First-principles data

Ag3AuAl4O8 in Imm2 by revTPSS (remark: doubtful: it includes the strain energy of another functional's geometry) => mixing enthalpy with respect to P63/mmc AgAlO2 and P63/mmc AuAlO2 -7.474 meV atom⁻¹